First-principles data

* TiVBr6 in P-31m: HSE06+D3(BJ) calculated E_g 1.4 eV